1. trigonal Ga2InScN4 in P3m1, trigonal: DFT (r2SCAN) (remark: without LO-TO splitting) highest optical phonon frequency at Γ 696 cm^-1